formula & space group & functional & average of the 6 shortest interatomic distances from the Ga site [angstrom] \\
\hline
Sc₃Ga₂AlN₆ (scandium gallium aluminum nitride) & C2/m & DFT-PBEsol & 2.162 \\
YScGa₂N₄ (yttrium scandium gallium nitride) & P2/m & DFT (LDA) & 2.167 \\
Ge₂GaSbTe₅ & Cm & DFT-r2SCAN & 2.999 \\
LiGaAs2O7 & C2 & DFT-PBE & 2.002 \\
YGaAl₂N₄ (yttrium gallium aluminum nitride) & C2/m & DFT-PBEsol & 2.188 \\
YSc₄GaN₆ (yttrium scandium gallium nitride) & Cm & DFT-r2SCAN & 2.281 \\
YSc₂GaN₄ (yttrium scandium gallium nitride) & Cm & DFT-PBEsol & 2.198 \\
ordered Y₃Sc₀.₅Ga₀.₅N₄ & C2/m & DFT (LDA) & 2.283 \\
Sc4GaN5 & C2/m & DFT-PBE & 2.222 \\
Ga2Cd3SnO8 & Cm & DFT-r2SCAN & 2.100 \\
Ga₂GeSiO₇ & Cm & DFT-PBE & 2.126 \\
ScCu₃Ga₂O₆ (scandium copper gallium oxide) & C2/m & DFT-PBEsol & 1.998 \\
ordered Sc₀.₅Ga₀.₅N & C2/m & DFT (LDA) & 2.144 \\
BiGaTa2Se8 & P2 & PBE+D3(BJ) & 2.740 \\
GaSbSeTe₂ & C2/m & PBE+D3(BJ) & 2.840 \\
ordered Ga₀.₂₅Sc₀.₂₅Al₀.₂₅In₀.₂₅N & Cm & DFT-PBE & 2.163 \\
Sc2GaN3 & C2/m & DFT-PBEsol & 2.175 \\